Calculated properties

At the PBEsol level, CuAu-ordered InGaSb2 (P-4m2) shows a bulk modulus of 47 GPa.